Computed values

Formula; Space group; System; Functional; Remark; Result
CrFe; P4/nmm; -; r2SCAN + SOC; -; "magnetocrystalline anisotropy energy per unit volume -1.31 MJ/m³; E_MAE -0.10 meV per magnetic atom"
CuHg2AlTe4; Pmn21; Gd on Hg's site, in the growth that favours it most; r2SCAN+rVV10 with HSE06 band edges; -; E_form (EF at midgap) 1.50 eV
LaO; P6_3/m; -; r2SCAN+rVV10; -; "electronic density of states at the Fermi level N(EF) 0.36 per eV per atom; band value of the electronic specific heat coefficient 1.72 mJ/(mol K²)"
KNaRhO3; C2/m; -; HSE06; -; calculated VBM–CBM gap 0.97 eV
Ba2Au5In3; P-4m2; -; r²SCAN; -; Ba quadrupolar asymmetry parameter ηQ 0.08
Co(CO3)(O2); P1; -; r2SCAN+U+rVV10 shifted to the HSE06 gap; -; "absorption threshold for vertical transitions at α = 1 μm⁻¹ 3.16 eV; calculated absorption onset relative to the band gap 0.07 eV; absorption threshold for vertical transitions at α = 10 μm⁻¹ 3.21 eV; 589 nm absorption coefficient due to k-conserving transitions 0.00 per μm; photovoltaic efficiency limit of a 0.5 μm film from direct optical transitions 3.0 %"
MnFe3; P63/mmc; -; r2SCAN + SOC; -; "magnetocrystalline anisotropy energy per unit volume 0.47 MJ/m³; E_MAE 0.036 meV per magnetic atom; μ₀H_a 1.6 T; hardness parameter κ 1.06; theoretical (BH)_max 106 kJ/m³"
YAuGa; P-6m2; Au-197 Mossbauer data; r²SCAN; -; "Mössbauer quadrupole splitting of gold 4.42 mm/s; zz component of the Au electric-field-gradient tensor in its principal axis system 41.7 ×10²¹ V/m²; Au quadrupolar asymmetry parameter ηQ 0.00"
Sc5Co2Te; I4/mcm; -; r²SCAN; -; "Dsw 482 meV Å²; micromagnetic exchange stiffness 1.2 pJ/m"
monoclinic Ga2O3; -; Br replacing O (BrO), Wyck. 4i, x/a = 0.16, y/b = 0, z/c = 0.61; r2SCAN with HSE06 band edges; further charges may be stable; charge-state transition level (+/0) referenced to the VBM 4.15 eV
Pbca ZnAs(100) on F-43m BN(110); -; -; r2SCAN+rVV10 with HSE06 band edges; -; "valence band step from BN to ZnAs 2.36 eV; conduction band step from BN to ZnAs -2.52 eV"
La3AlO6; Cmc21; -; r²SCAN; -; electron-polaron mass m_pol 6.7 m_e
Cm B4C (010)/P-3m1 Nd2O2S (01-11) interface; -; -; r2SCAN+rVV10; -; "work of separation W_sep 1.48 J/m2; interfacial dipole 2.07 eV"
Ti; Cmcm; -; r²SCAN; -; average Bader charge of Ti 0.00 e
V3Ir2Pt; P4/mmm; Ir-193 Mossbauer data; r²SCAN; -; "Mössbauer quadrupole splitting of iridium 1.90 mm/s; zz component of the Ir electric-field-gradient tensor in its principal axis system 12.3 ×10²¹ V/m²; Ir quadrupolar asymmetry parameter ηQ 0.00"
CaPt2ZnSi2; P-3m1; -; r²SCAN; -; "zz component of the Pt electric-field-gradient tensor in its principal axis system 14.6 ×10²¹ V/m²; Pt quadrupolar asymmetry parameter ηQ 0.00"
Y2Pd3Al9; C2/c; -; r²SCAN; -; "elastic tensor component C15 3.5 GPa; elastic tensor component C25 -0.9 GPa; elastic tensor component C35 2.8 GPa"
antifluorite Mg2Ge; Fm-3m; Co on Mg's site; HSE06; -; "charge-state transition level (0/−) referenced to the VBM 0.33 eV; charge-state transition level (0/−) under the CBM 0.18 eV"
P4_2/mnm TiO2 (110) on a R-3m CuInO2 (01-12) substrate; -; -; r2SCAN+rVV10 with HSE06 band edges; -; "valence band step from CuInO2 to TiO2 -2.02 eV; conduction band step from CuInO2 to TiO2 -0.33 eV"
P21/m HfSe3(001) on R3m GeTe(11-20); -; -; r2SCAN+rVV10 with HSE06 band edges; this method missed its lab check; valence band step from GeTe to HfSe3 -0.55 eV
Er2FeSi2; C2/m; -; r²SCAN; -; mean spins by Hirshfeld partitioning (Fe) 2.23 μB
PtAu; R-3m; -; r²SCAN; -; "zz component of the Pt electric-field-gradient tensor in its principal axis system -7.69 ×10²¹ V/m²; Pt quadrupolar asymmetry parameter ηQ 0.00; zz component of the Au electric-field-gradient tensor in its principal axis system -2.97 ×10²¹ V/m²; Au quadrupolar asymmetry parameter ηQ 0.00; unsigned quadrupole coupling constant (QCC) of Au 39.3 MHz; highest ν_NQR(Au) 19.6 MHz"
Pd4Au; Immm; 197Au Mössbauer spectrum; r²SCAN; -; "Mössbauer quadrupole splitting of gold -0.13 mm/s; zz component of the Au electric-field-gradient tensor in its principal axis system -1.16 ×10²¹ V/m²; Au quadrupolar asymmetry parameter ηQ 0.66"
Fd-3m Ge (100)/P-4m2 Si3Ge (110) [diamond structure (100)] interface, lattice match 2; -; -; r2SCAN+rVV10; -; interfacial dipole -0.01 eV